Computed values

Janus SnSSe, atomically thin sheet, 1L | LDA | cleavage energy: 0.2 J/m2
(100) Ru<sub>3</sub>Ga surface (I4/mmm), thickness t = 3.7 Å | LDA | density of states within about 0.2 eV of the Fermi level: 0.870 states/eV per atom
(110) CrTiHfN<sub>3</sub> surface (I4mm), thickness t = 8.6 Å | LDA (remark: doubtful: it includes the strain energy of another functional's geometry) | surface energy: 1.7 J/m2
ScInN<sub>2</sub> (Pmn2<sub>1</sub>), carbon-for-nitrogen substitution (C<sub>N</sub>) (next to 1 In and 3 Sc), site fraction 1/16 | LDA | net spin moment of the cell: 0.998 μB | largest spin moment on one atom: 0.332 μB
Mo4S5Se3 (Pm), neutral Se-on-S antisite (site 1 of 5), 24-atom cell, from the pure elements | PBE+D3(BJ) | defect formation energy: 0.5 eV
(010) Sr<sub>2</sub>HfO<sub>4</sub> surface (Pbam), thickness t = 5.2 Å | PBE | calculated smallest direct gap: 2.789 eV
Mg2CdZn3O6 (R3) | LDA (remark: doubtful: it includes the strain energy of another functional's geometry) | energy of formation: -2.0 eV/atom
CsK<sub>3</sub>Ag<sub>4</sub>O<sub>4</sub> (Imm2) | PBEsol | mean electron mass: 0.54 m_e